1. PdPtRuV (Pmmm), constrained to the TaRuPtPd lattice: hybrid DFT (HSE06) electronic density of states near the Fermi level (within about 0.2 eV) 0.686 states/eV per atom, avg. Fermi velocity vF 3.920 10⁵ m/s
2. ordered Na0.5Li0.5SnI3 (R3): DFT (PBEsol) average volume per atom 37.0 Å^3/atom
3. CdThF6 (Fm-3m): hybrid DFT (HSE06) conduction-band effective mass 0.69 m0
4. Li3PSe4 (lithium tetraselenophosphate) (I-42m): hybrid DFT (HSE06) calculated minimum direct energy gap 2.981 eV
5. AlW3Ti4 (Pmmm): WC electronic density of states near the Fermi level (within about 0.2 eV) 1.064 states/eV per atom
6. ordered In0.5Ga0.5S (R3m), -3% isotropic strain within the (0001) plane: SevenNet-l3i5+D3(BJ) (machine-learned potential) average volume per atom 23.0 Å^3/atom
7. Ni6PtPd2Mn3 (C2/m): SevenNet-0 (machine-learned potential) enthalpy of formation -0.11 eV atom⁻¹
8. ScSb3Se6 (R3m): PET-OMat-S+D3(BJ) (machine-learned potential) enthalpy of formation -0.62 eV atom⁻¹
9. AlSc2Cs3Sb3H3 (R3): r²SCAN+SOC enthalpy of formation -0.57 eV atom⁻¹
10. Ba2As (I4/mmm): optB88-vdW electronic density of states near the Fermi level (within about 0.2 eV) 0.608 states/eV per atom
11. SnHfS3Se (Pm): DFT (LDA) calculated band gap Eg 0.00 eV
12. ordered In0.2Ga0.8P0.2As0.8 (R3m): DFT (r2SCAN) lowest zone-center optical phonon frequency (negative if imaginary) 40.45 cm^-1
13. AgZnZrHf (P4mm): DFT (r2SCAN) basal-plane resistivity due to electron-phonon scattering at 300 K 24.25 uOhm cm, phonon-limited electrical resistivity ρc at 300 K 54.09 uOhm cm, electron-phonon coupling constant λ 0.305, electronic mean free path ℓ at 300 K 6.983 nm
14. InZn3AgS5 (P1): hybrid DFT (HSE06) calculated band gap Eg 2.45 eV
15. AlGa2N2As (Cm): HISS+SOC average volume per atom 13.9 Å^3/atom
16. InZn3Eu (I4mm): HSEsol electronic density of states near the Fermi level (within about 0.2 eV) 0.406 states/eV per atom, spin polarisation near the Fermi level -0.40 %, highest spin magnetic moment among all atomic sites 7.000 μ_B
17. AuV2 (C2/m): hybrid DFT (HSE06) ΘD (elastic) 334.3 K
18. IrNbTa2 (P42/mmc): DFT (PBEsol) electronic density of states near the Fermi level (within about 0.2 eV) 0.524 states/eV per atom, Voigt–Reuss–Hill shear modulus 124.2 GPa, polycrystalline Young's modulus (Hill) 320.5 GPa, elastic stiffness c11 503.0 GPa, elastic stiffness c12 126.3 GPa, elastic stiffness c13 134.5 GPa
19. Sn2CdSrP4 (I-4): PET-OMat-S (machine-learned potential) enthalpy of formation -0.25 eV atom⁻¹
20. CdBe6S7 (R3m): hybrid DFT (HSE06) average volume per atom 15.6 Å^3/atom
21. Co5NiPt3 (P31m): DFT (PBEsol) electronic density of states near the Fermi level (within about 0.4 eV) 1.011 states/eV per atom, spin polarisation near the Fermi level -59.95 %, Voigt–Reuss–Hill shear modulus 117.5 GPa, polycrystalline Young's modulus (Hill) 304.8 GPa, Γ-point frequency of the computational cell's topmost phonon branch 296.3 cm^-1, highest spin magnetic moment among all atomic sites 1.841 μ_B
22. PSI (P3m1): DFT (LDA) calculated minimum direct energy gap 1.294 eV
23. Ga6As5Sb (Pmm2): DFT (r2SCAN) lowest zone-center optical phonon frequency (negative if imaginary) 53.13 cm^-1, average κL at 300 K 25.31 W/(m K), average κL at 300 K (isotopically pure) 25.80 W/(m K)
24. ordered SrI0.5Br1.5 (P-4m2): hybrid DFT (HSE06) conduction-band effective mass 0.31 m0
25. ordered Mg0.25Hg0.75O (I4/mmm): DFT (PBEsol) electronic density of states near the Fermi level (within about 0.2 eV) 0.104 states/eV per atom, Voigt–Reuss–Hill shear modulus 28.44 GPa, polycrystalline Young's modulus (Hill) 79.27 GPa, elastic stiffness c11 192.7 GPa, elastic stiffness c12 151.3 GPa, elastic stiffness c13 99.29 GPa
26. AlGa2BAs4 (P-42m): hybrid DFT (HSE06) calculated minimum direct energy gap 1.741 eV, hole effective mass (harmonic mean over directions) 0.206 m0
27. ordered Cd0.5Zn0.5S0.75Te0.25 (R3m): HISS+SOC average volume per atom 24.3 Å^3/atom
28. AlGa2ZnBa (I-4m2), [001] axis strained uniaxially by +2%: r²SCAN+SOC calculated band gap Eg 0.00 eV
29. TiSc2O5 (Cmc21): rigid-ion Morse (force field) average volume per atom 12.5 Å^3/atom
30. ScAsO3 (R3m): DFT (LDA) enthalpy of formation -2.63 eV atom⁻¹
31. BiInRb2I6 (R3), at p = 1 GPa: DFT (r2SCAN) lowest zone-center optical phonon frequency (negative if imaginary) 17.63 cm^-1
32. half-Heusler SnAlLi (F-43m): DFT (PBEsol) (remark: doubtful: the gap is so narrow that the bands may be crossed or inverted) calculated band gap Eg 0.03 eV